Simulation summary

DFT-HSE06 gives interstitial Li in B-Nb2O5 [C2/c] (remark: a lower state may be missing; a further charge may be stable; this method missed its lab check) a highest stable charge state of 1 e and a lowest thermodynamically stable charge state of 0.00 e.
DD-RSH-CAM gives Au on C's site in 4H-SiC [P63mc] (on the 2b site with 4 Si neighbours at a mean 1.88 Å) (remark: a further charge may be stable) a highest stable charge state of 3 e and a lowest thermodynamically stable charge state of -1 e.
r2SCAN with HSE06 band edges gives the Ir(Ga) defect in GaInZnO4 [R3m] (remark: a charge may not be stable; the carriers may be the host's own) a highest stable charge state of 3 e.
r2SCAN with HSE06 band edges gives the Sb(Ge) defect in argutite (GeO2) (remark: a further charge may be stable; this method missed its lab check) a highest stable charge state of 1 e and a lowest thermodynamically stable charge state of 0.00 e.
DFT-HSE06 gives the H(O) defect in α-Ga2O3 [R-3c] (remark: this method missed its lab check) a highest stable charge state of 1 e and a lowest thermodynamically stable charge state of 0.00 e.
DFT-HSE06 predicts that W on Ga's site in zinc-blende GaAs [F-43m] has a highest stable charge state of 1 e.
DFT-HSE06 predicts that the C(N) defect in Al7BN8 [Cm] (ordered alloy, lattice site 2a, coordination shell B ×1, Al ×3 at avg. 1.83 Å) (remark: not checked against measurements) has a highest stable charge state of 3 e and a lowest thermodynamically stable charge state of -1 e.
DFT-HSE06 gives the Y(Zr) defect in ZrSiO4 [I4_1/amd] (remark: a lower state may be missing; a further charge may be stable; not checked against measurements) a highest stable charge state of 1 e and a lowest thermodynamically stable charge state of -1 e.